First-principles data

At the hybrid DFT (HSE06) level, a neutral N interstitial in W8Mo (I4/mmm) (27-atom cell) shows a near-Fermi-level density of states (DOS, window half-width ≈ 0.4 eV) of 0.408 states/eV per atom.